Computed values

We ran DD-PBE0 on HSE06 geometries on the vacancy-tungsten pair (Vac_{O}–W_{Hf}) in monoclinic HfO₂ (charge +1, spin 1/2, on the O site with 4 Hf at a mean 2.20 Å, about C1 symmetry, nucleus: Hf with 7 O at 2.04 to 2.23 Å, 3.38 Å from the atom with the most spin) (remark: hardly checked against measurements for such a metal; the isotropic part lacks core polarization) and found that its isotropic ¹⁷⁷Hf hyperfine coupling a is 23.9 MHz and its axial ¹⁷⁷Hf hyperfine coupling b (A∥ = a + 2b) is 0.65 MHz.